{"formula": "the gas-phase abstraction SnCl4 + H → SnCl3 + HCl", "xc": "ωB97X-D3(BJ)", "net atomic charge of Sn in the first product by Hirshfeld partitioning [e]": 0.51, "H–Cl internuclear separation for the new bond in the second-listed product [Å]": 1.28, "BO_Mayer(H–Cl) of the new bond in product 2": 0.99}